## Cs5GeSbAs2 [Pnma, #62]
hybrid DFT (HSE06) results
theoretical least direct gap: 0.95 eV
density: 4.18 g/cm³
energy above competing phases: 0 meV/atom

## K3Bi3Ti4V2O18 [Pm, #6]
hybrid DFT (HSE06) results
theoretical least direct gap: 3.19 eV